Simulation summary

HSE run on zinc-blende Si₀.₅Ge₀.₅, Auᵢ diffusion, an ordered alloy, path: the lowest for long-range travel, charge -1 (remark: a rival form or path lies close; not checked against measurements) finished: lowest principal component of the activation elastic dipole tensor, transition state minus the orientation average of the ground state (positive if the crystal expands) = -11.4 eV, intermediate principal value of the saddle-point elastic dipole tensor relative to the orientation-averaged ground state (positive = expansive) = 5.7 eV, largest eigenvalue of ΔPij = Pij(saddle) − ⟨Pij(ground state)⟩ averaged over orientations (positive for lattice expansion) = 5.7 eV